anatase (TiO2), substitutional Cu impurity at the Ti site, overall spin moment 3 μB when the defect charge is 0, 2 μB when it is -1 by HISS + one-dimensional multiphonon theory with HSE06 coupling (remark: the same atoms are lower as another defect; a real capture probably passes through an excited state; the host also self-traps holes; near or past the s-wave limit, so it only shows fast capture; such values missed their lab check badly, and real capture can be far faster) => direct multiphonon hole capture cross-section at 300 K, charge state -1 3.3e-14 cm²
sapphire (Al2O3), substitutional C impurity at the O site complexed with a substitutional Ge impurity at the Al site, charge 0, C1 symmetry, atom: the defect's C, with 1 Ge and 3 Al as neighbours by r2SCAN => largest wavenumber from the one-atom partial Hessian (rest of the lattice frozen) 927 cm-1, ν̃_E (intermediate-stiffness axis, all other atoms fixed) 762 cm-1, lowest principal Einstein frequency of the atom with the rest of the lattice held fixed 523 cm-1
β-Si3N4 (space group P6_3/m), substitutional P impurity at the Si site complexed with a N vacancy, at the N site with 3 Si neighbors (average distance 1.74 Å), spin moment 0 μB in the +2 charge state and 1 μB in the +1 charge state by DD-r2SCAN (remark: one charge is never the lowest (negative U)) => charge-state transition level (2+/1+) referenced to the VBM 2.50 eV, charge-state transition level (2+/1+) under the CBM 4.45 eV
transition state in the aqueous oxidation of the Ge-Ge bond of Ge(OH)3-GeH3 (a cluster model of germanium) by ClO⁻, 3 further explicit waters, etchant at 1 mol/L, one-step oxidation; at this point: 2 Ge-O bonds form, Ge-Ge breaks and O-Cl breaks by ωB97M-V/SMD//B3LYP-D4 => Wiberg bond order between the central Ge and the leaving Ge 0.66, IAO partial charge of the central Ge 1.42 e, net atomic charge of the leaving Ge from IAO population analysis 0.26 e, WBI(Ge–O, forming) 0.51
amorphous Ga-Zn oxide (Ga:Zn = 1:1), O atom (bonded to 1 Ga and 2 Zn at 1.82 to 1.95 Å) (the 3rd highest in coupling of 3 such), defect-free, quenched sample 5 by r2SCAN (remark: such values missed their lab check; a learned potential made the glass) => ¹⁷O QCC (C_Q) 3.96 MHz, asymmetry parameter of the nuclear quadrupole interaction 0.06
PH3 on zinc-blende ZnS(110) covered by one H2S per top-layer Zn, one third dissociated to SH + H, adsorbed as the whole molecule, 0.82 per square nanometre by RPBE-D3//r2SCAN+rVV10 (remark: not checked against measurements) => E_slab+ads − E_slab − E_ads,free -0.26 eV
interstitial H in amorphous In-Zn-O with an In/Zn atomic ratio of 1/2, 156-atom cell, configuration 5, Fermi energy at the conduction band edge, ½H2 reference by HISS (remark: a learned potential made the glass; not checked against measurements; includes a lasting rearrangement of the glass) => most-stable-site formation energy (charge -1, OH plus two adjacent trapped electrons) -0.20 eV
single Ga impurity atom in glassy SiOₓ with x = 1.75, for q = +1, averaged over cells with only the lowest-energy site of each counted by r2SCAN (remark: this method missed its lab check; the glass is a bond-switching model) => dNN of Ga 2.46 Å
W(110) clean surface, reaction Si2H6 → SiH3* + SiH3* (dissociative adsorption), surface cell area 1.13 nm² by r2SCAN+rVV10 (remark: this method missed its lab check on barriers; no saddle was found) => activation energy from the start of the reaction path 0.00 eV
gaseous Zn(SiCl3)Cl, name: chloro(trichlorosilyl)zinc by G0W0@ωB97X-D3(BJ)//ωB97X-D3(BJ) (remark: not checked against measurements) => EB of occupied level 2 (numbered from the HOMO, degenerate levels grouped) 11.7 eV, EB of occupied level 3 (numbered from the HOMO, degenerate levels grouped) 12.0 eV, EB of occupied level 4 (numbered from the HOMO, degenerate levels grouped) 12.4 eV, EB of occupied level 5 (numbered from the HOMO, degenerate levels grouped) 13.0 eV, EB of occupied level 6 (numbered from the HOMO, degenerate levels grouped) 13.2 eV, EB of occupied level 7 (numbered from the HOMO, degenerate levels grouped) 14.3 eV
ZrHfO4 (space group Pc), substitutional F impurity at the O site complexed with a substitutional La impurity at the Hf site, polar orthorhombic phase, Hf and Zr in alternate (001) planes, charge -1, spin 1/2, on the O site with 1 Hf and 2 Zr at a mean 2.11 Å, about C1 symmetry, nucleus: Hf with 7 O at 2.05 to 2.25 Å, 3.21 Å from the atom with the most spin by PBEsol on HSE06 geometries (remark: hardly checked against measurements for such a metal; the isotropic part lacks core polarization) => Hf-177 isotropic HFCC -2.71 MHz, ¹⁷⁷Hf anisotropic hyperfine parameter b (A∥ = a + 2b) 4.22 MHz
a-Na2Si2O5, reaction Na-O + NH3 → Na-NH2 + H-O of one molecule with one Na-O bond, for cleavage of one typical Na–O bond of length 2.28 Å, Na center bound to 5 O, departing O bound to 1 Si and 3 Na, angles at O of 86°, 99° and 134° to the bond by r2SCAN on r2SCAN+rVV10 geometries (remark: not checked against measurements; a learned potential made the glass; other bonds change too; the search is unsure in glasses with a metal; includes a lasting rearrangement of the glass) => pre-reactive complex energy relative to the separated reactants (free molecule and empty glass) 0.31 eV
diamond cubic Si (space group Fd-3m), Au on Si's site next to interstitial Mn, net spin 4 μB at charge 0 and 5 μB at charge -1 by HSE06 + one-dimensional multiphonon theory (remark: other routes probably dominate; such values missed their lab check badly, and real capture can be far faster) => direct multiphonon electron capture cross-section at 300 K, charge state 0 2.3e-18 cm², direct multiphonon electron capture cross-section at 150 K, charge state 0 2.7e-19 cm², direct multiphonon electron capture cross-section at 450 K, charge state 0 7.3e-18 cm², Cn (300 K, direct multiphonon capture, defect charge q = 0 before capture) 4.7e-11 cm³/s, activation energy of the electron capture cross-section near 300 K, charge state 0 0.08 eV
bare (10-10) surface of AlN, etch step CCl4(g) → CCl3 (on 2 Al) + Cl (on 1 Al), where the CCl3 is held only through its Cl, with no bond from its C to the surface (CCl4 breaking its C-Cl bond), 0.93 nm² supercell by rev-vdW-DF2//r2SCAN+rVV10 (remark: not checked against measurements; a far lower form of the product probably exists) => ΔE (separated reactants → product) -0.92 eV
ZrSe2-supported ZrSSe layer (S-Zr-Se upward) in AbC BaC registry, site letters run upward, cations lowercase and anions uppercase, layers constrained to equal in-plane lattice constants by r2SCAN+rVV10 (remark: not checked against measurements) => total energy relative to the AbC AcB stacking -0.18 meV per unit cell, interlayer spacing d (between the facing atomic planes) 3.124 Å, electrostatic potential jump from the vacuum below to the vacuum above -109.0 mV, interlayer shear mode (SM) frequency for rigid layers 13.7 cm-1, LB mode frequency (rigid-layer approximation) 32.6 cm-1, transferred electron density Δn (bottom layer → top layer) 0.95 ×10¹² cm⁻²
zinc-blende GaAs (space group F-43m), B on Ga's site next to Ga on As's site, charge -1, spin 1/2, about Cs symmetry, nucleus: Ga with 1 Ga at 2.43 Å and 3 As at 2.48 to 2.50 Å, 2.43 Å from the atom with the most spin by PBEsol on HSE06 geometries => net spin within the atom's Voronoi cell 0.007 electrons
Zn3MgSe4 (space group P-43m), substitutional K impurity at the Mg site, atomically ordered alloy by DD-RSH-CAM (remark: a further charge may be stable; this method missed its lab check) => most positive thermodynamically stable charge state 1 e, q_min (lowest stable charge state) -1 e
gaseous CoH(cod), name: (1,5-cyclooctadiene)hydridocobalt by ωB97X-D3(BJ) (remark: a ground state's spin is unsure) => E_ZPE 5.142 eV
hydroxylated monoclinic ZrO2(-111), with 4.5 bridging OH per nm², reaction O-H* + O-Zr(NEt2)3* → (O)2Zr(NEt2)2* + HNEt2 (later ligand exchange; following O-H* + Zr(NEt2)4 → O-Zr(NEt2)3* + HNEt2; the grafted Zr is bonded to two O of the surface), 1.33 nm² cell by RPBE//r2SCAN+rVV10 (remark: r2SCAN+rVV10 missed its lab check on barriers) => Ea 0.67 eV, backward activation energy from the adsorbed product complex 0.56 eV
Co (space group Fm-3m), F off-centre on a vacant Co site, supercell with 108 lattice sites by r2SCAN => net Bader charge of fluorine -0.75 e, minimum F-Co distance 2.10 Å, offset Δr(F) from the lattice site 0.70 Å, coordination number of F 4, relaxation volume ΔV_rel 2.1 Å³, isotropic part of the elastic dipole tensor 2.7 eV
Co(CO)4* → Co(CO)3* + CO* on CH3CH(CH2)CH3-precovered (2.2 nm⁻²) Al/Co-terminated CoAl(110), 0.91 nm² surface supercell by harmonic transition-state theory on RPBE//rev-vdW-DF2 (remark: it may split as it lands; may be too fast, as any rise to the separated fragments isn't counted) => log10 of the rate constant of the forward reaction in s⁻¹ at 200 °C 12.3, log10 of the rate constant of the forward reaction in s⁻¹ at 300 °C 12.3, log10 of the rate constant of the forward reaction in s⁻¹ at 400 °C 12.4
reaction Ir(EtCp)(chd)* + O* → Ir(cyclo[C(CHCH3)CHCHCHCH])(chd)* + OH* on Ir(111) precovered with 7.4 O per nm², 1.61 nm² cell, chd: 1,3-cyclohexadiene by optB88-vdW//rev-vdW-DF2 (remark: the same calculation in rev-vdW-DF2 missed its lab check on clean surfaces' barriers; it binds differently on the clean surface; the clean surface's cell may differ in width) => change in transition-state energy from the clean surface, with both energies relative to the gas 0.36 eV
second transition state in the aqueous oxidation of the Si-Ge bond of SiH2(OH)-GeH3 (a cluster model of SiGe) by H2O2 with NH3, 3 further explicit waters, etchant at 1 mol/L, its parts already together, multistep oxidation; at this point: Ge-O forms, Si-Ge breaks, O-O breaks and H transfer by B3LYP-D4/C-PCM => Si–Ge(leaving group) distance 2.551 Å, abs(ν_imag) 303 cm-1
reactant complex of the gas-phase reaction Ru(C2H5)Cp(CO)2 + HOSiH2OSiH2OH → Ru(OSiH2OSiH2OH)Cp(CO)2 + C2H6, singlet; path: proton relay through the neighboring OH; second reactant: a molecular model of a pair of neighbouring silanols; surface modeled: silica by ωB97X-D3(BJ) => distance between the Ru and C atoms whose bond is broken in the reaction 2.13 Å, Mayer bond order (MBO) of the Ru–C bond cleaved during the reaction 0.90, distance between the H and O atoms whose bond is broken in the reaction 0.97 Å, Ru–O separation for the bond created by the reaction 4.36 Å, Mayer bond order of the new Ru–O bond made by the reaction 0.00, H–C separation for the bond created by the reaction 4.44 Å